DFT results

When Y3Al3In2N8 (yttrium aluminum indium nitride) (P2/m) (using the Y3Sc3In2N8 cell parameters) is calculated with LAK, the effective mass of electrons is 0.22 m₀.